Calculated properties

initially bare 4H-SiC(11-20), after adsorbing 14.9 HF per nm², removal of one surface atom as CF4(g), 1.07 nm² cell
functional: rev-vdW-DF2//r2SCAN+rVV10
remark: not checked against measurements; a rebuilt layer, which a real surface needn't reach; an upper bound
minimum removal energy over the sites sampled, any ligands coming from the surface: 10.45 eV